Computed values

ZnTe (dopant: P, doping density: 10^16.75/cm³, growth: 700 °C at anion share 0.4) by HSE (33% exact exchange) defect energies in mass action → base-10 logarithm of the hole concentration per cm³ 16.73, dopant supersaturation -0.750 eV
SiC: 4H-SiC with 3 N added and 1 C removed, structure 361a0d by PBEsol → energy relative to the initial configuration -1.29 eV